Calculated properties

PBEsol gives Rb3CO3F (space group No. 176) an orientationally averaged electronic relative permittivity εr,∞ of 2.431, a directionally averaged long-wavelength refractive index of 1.559 and a birefringence Δn (ne − no) of -0.104.
vdW-DF3-opt2 predicts that HfTi2N2 (space group No. 71) (10 GPa) has a theoretical bandgap of 0.00 eV.